Computed values

| compound | system | theory | remark | result |
|---|---|---|---|---|
| a Si vacancy near the interface of SiO2 on Si0.75Ge0.25(110) strained to Si | 8.7 Å into the Si0.75Ge0.25 from interface 1, at a site bonded to 4 Si | hybrid DFT (HSE06) | one site in one model | net spin polarization N↑ − N↓ in charge state +2 0.00 Bohr magnetons; R_min(Si-Si) across the vacancy (charge +2) 3.71 angstrom |
| loss of the cyclo-CCHCHCHCH ligand from Ru(cyclo-CCHCHCHCH)(C2H5)(CO)2* to the Ru(10-11) surface, leaving Ru(C2H5)(CO)2* | - | harmonic transition-state theory on r2SCAN+rVV10//rev-vdW-DF2 | the same calculation in rev-vdW-DF2 missed its lab check on barriers; a ligand is bound by another atom than usual; an adsorbate's ring lies on the surface, and has nearly left its metal | lg(k_fwd/s⁻¹) at 200 °C 4.2; lg(k_fwd/s⁻¹) at 300 °C 6.0; lg(k_fwd/s⁻¹) at 400 °C 7.2 |
| cyclo[C(CH2CH3)(O)CHCCHCH]* + * → cyclo[C(CH2CH3)(O)CHCCCH]* + H* over Ir(100) | - | harmonic transition-state theory on r2SCAN+rVV10//rev-vdW-DF2 | the same calculation in rev-vdW-DF2 missed its lab check on barriers | lg(k_fwd/s⁻¹) at 200 °C 9.2; lg(k_fwd/s⁻¹) at 300 °C 9.9; lg(k_fwd/s⁻¹) at 400 °C 10.4; lg(k_rev/s⁻¹) at 300 °C, site-normalised, unit coverages 7.6 |
| amorphous indium gallium zinc oxide with an atomic ratio of In:Ga:Zn = 4:2:3 | O atom (neighbours In at 2.05 Å (which has 5 O), In at 2.06 Å (5 O), In at 2.14 Å (5 O); 2.54 Å from the defect) at an O vacancy with one H 3.5 Å away (charge -1; as H on metal; the missing O was bonded to 3 In and 1 Zn; the metals nearest to the vacant site are In at 1.9 Å, In at 2.2 Å, In at 2.2 Å, In at 2.4 Å and Zn at 2.9 Å) | DFT (r2SCAN) | such values missed their lab check; a learned potential made the glass; it may ionize in a larger cell; metals trap two of the electrons, and in HSE06 such forms are almost never as stable as charge +1 | ¹⁷O quadrupole coupling C_Q (eQV_zz/h) 3.07 MHz; quadrupolar asymmetry parameter ηQ 0.27 |